DFT results

With r²SCAN, we obtain for the (311̄) face of monoclinic Tl₂FeLa₆ [No. 12] (spin polarisation off) (remark: perhaps lowered by a distortion) a surface energy γ of 0.73 J m⁻².

Calculations on the (102) surface of chalcopyrite CdSiAs2 [I-42d] with r²SCAN+rVV10 yield a surface energy γ of 0.79 J m⁻².

With r²SCAN, we obtain for the (011̄) face of triclinic K₂NaH₂IO₆·4H₂O [No. 2] a surface energy γ of 0.30 J m⁻².

With r²SCAN+rVV10, we obtain for the (121) face of triclinic KCl₅ [No. 2] a surface energy γ of 0.15 J m⁻².

Calculations on the (101̄2) face of trigonal VCa₂O₃ [No. 164] with r²SCAN+U yield a surface energy γ of 0.92 J m⁻².

Calculations on the (001) face of orthorhombic Li₂KAs [No. 59] with r²SCAN yield a surface energy γ of 0.39 J m⁻².

Calculations on the (041) face of orthorhombic Zn₂NiBa [No. 63] (spin polarisation off) with r²SCAN yield a surface energy γ of 0.76 J m⁻².

With r²SCAN, we obtain for the (001) face of tetragonal MnMgGe [No. 129] a surface energy γ of 0.82 J m⁻².

With r²SCAN, we obtain for the (151) face of orthorhombic SnNi₂Sc₂ [No. 65] (spin polarisation off) a surface energy γ of 1.48 J m⁻².

With r²SCAN, we obtain for the (101̄) face of triclinic Ta₃Bi₇O₁₈ [No. 1] a surface energy γ of 0.66 J m⁻².

With r²SCAN, we obtain for the (301) face of cubic TiSb₁₂O₂₀ [No. 197] (remark: perhaps lowered by a distortion) a surface energy γ of 0.32 J m⁻².

With r²SCAN, we obtain for the (100) face of monoclinic CuCo₂Fe₈ [No. 12] a surface energy γ of 2.42 J m⁻².

With r²SCAN, we obtain for the (112̄2) face of trigonal PbAs₂O₆ [No. 162] a surface energy γ of 0.56 J m⁻².

With r²SCAN, we obtain for the (001) surface of LiVMoO6 [Cm] (remark: may be polar) a surface energy γ of 0.45 J m⁻².

With r²SCAN, we obtain for the (100) face of CaFe2O4-type Ga₂CaO₄ a surface energy γ of 1.30 J m⁻².

Calculations on the (10-12) surface of Ba4Bi2O9 [P63/mmc] with r²SCAN (remark: perhaps lowered by a distortion) yield a surface energy γ of 0.68 J m⁻².

Calculations on the (112) face of tetragonal ZnNbTi₂ [No. 139] with r²SCAN yield a surface energy γ of 2.00 J m⁻².

Calculations on the (131) face of orthorhombic SnSc₄S₂ [No. 63] with r²SCAN yield a surface energy γ of 1.02 J m⁻².

Calculations on the (100) face of cubic Zn₃Ta [No. 221] with r²SCAN yield a surface energy γ of 2.15 J m⁻².

With r²SCAN, we obtain for the (211) face of cubic Zn₂V₃N [No. 213] a surface energy γ of 2.63 J m⁻².

With r²SCAN+U, we obtain for the (311) face of cubic Ni₂SiO₄ [No. 227] a surface energy γ of 1.96 J m⁻².

With r²SCAN+rVV10, we obtain for the (100) surface of Na4P4O12·4H2O [P-1] a surface energy γ of 0.36 J m⁻².

With r²SCAN+D4, we obtain for the (12-2) surface of P4S10 [P-1] a surface energy γ of 0.11 J m⁻².

Calculations on the (130) face of monoclinic Sr₄LaO₁₀B₃ [No. 8] with r²SCAN yield a surface energy γ of 0.89 J m⁻².

With r²SCAN, we obtain for the (010) surface of Ni2PdP [Cmcm] (no spin) a surface energy γ of 1.68 J m⁻².

With r²SCAN, we obtain for the (10-12) surface of Ba3NiSb2O9 [P-3m1] a surface energy γ of 0.93 J m⁻².

Calculations on the (001) surface of NaMg4As3 [P4/mmm] with r²SCAN yield a surface energy γ of 0.15 J m⁻².

Calculations on the (112̄1) face of hexagonal Al₃Zr₅N [No. 193] with LDA yield a surface energy γ of 2.08 J m⁻².

With r²SCAN, we obtain for the (101) face of orthorhombic CoMnSi [No. 62] a surface energy γ of 1.88 J m⁻².

Calculations on the (201̄) face of monoclinic Mg₃Ba₂H₁₀ [No. 12] with r²SCAN yield a surface energy γ of 0.56 J m⁻².

With r²SCAN+rVV10, we obtain for the (112) face of tetragonal SnMg₂SiN₄ [No. 121] (remark: may be polar) a surface energy γ of 2.57 J m⁻².

Calculations on the (100) surface of γ-CoV2O6 [P-1] with r²SCAN yield a surface energy γ of 0.72 J m⁻².